Calculated properties

Q: What does r2SCAN+rVV10 give for polar orthorhombic (Pca21) Hf0.25Zr0.75O2 with Mg on 6.25% of the cation sites and compensating vacancies on 3.12% of the O sites (stress-free, one quasi-random Zr23Hf7Mg2O62 cell)?
A: The mean BEC of Mg is 2.28 e, the mean BEC of Zr is 5.29 e, the mean BEC of Hf is 5.20 e and the mean BEC of O is -2.62 e.